Ta2CrS6 [C2/m]
functional: HSE06+D3(BJ)
calculated band gap: 0.00 eV

FeCo5Ni2 [I4/mmm], (100) face, 6.9 Å thick
functional: HSE06 hybrid DFT
calculated band gap: 0.00 eV

CrAlF6 [R-3], (11-20) face, 5.0 Å thick
functional: HSE06 hybrid DFT
calculated band gap: 4.33 eV

ordered Sn0.5Ge0.5Se0.5Te0.5 [Pm]
functional: HSE06 hybrid DFT
calculated band gap: 0.80 eV

CoPS [Pmn21], (010) surface, 13.1 Å film
functional: r2SCAN meta-GGA
calculated band gap: 0.00 eV
observed: bulk CoPS (pyrite-type derivative, tetragonal): band gap = 0.4 eV (298 K)

Hf5CuZn4 [P4/mmm], (101) face, 9.5 Å thick
functional: HSE06 hybrid DFT
calculated band gap: 0.00 eV

Ta2PtCoCu2Al2 [P-4m2]
functional: HSE06 hybrid DFT
calculated band gap: 0.00 eV

ordered Rb0.6Li0.4I [Immm], (010) face, 6.1 Å thick
functional: HISS
calculated band gap: 4.84 eV

Y3AsSb2 [Fmmm]
functional: DFT (PBEsol)
calculated band gap: 0.00 eV

Y3AuAl3Si2 [P-62m], (10-10) surface, 17.9 Å film
functional: HSE06 hybrid DFT
calculated band gap: 0.00 eV

V2O5 [P21/c], sheet, 1 layer
functional: HSE06+D3(BJ)
calculated band gap: 3.99 eV
observed: V2O5 (phase not stated): optical gap = 2.2 eV (undoped)

ordered Na2AlScTe1.5Se2.5 [Cm]
functional: vdW-DF2
calculated band gap: 0.35 eV

PtPd5GeSi2 [Amm2], (010) face, 16.7 Å thick
functional: HSE12s
calculated band gap: 0.00 eV

Cs2VF4 [I4/mmm]
functional: HSE06 hybrid DFT
remark: not the ground state
calculated band gap: 3.18 eV

CmAs [Fm-3m], (001) face, 14.5 Å thick
functional: r2SCAN meta-GGA
calculated band gap: 0.00 eV

Y5NiAu4 [P4/mmm], (101) face, 10.3 Å thick
functional: HSE06 hybrid DFT
calculated band gap: 0.00 eV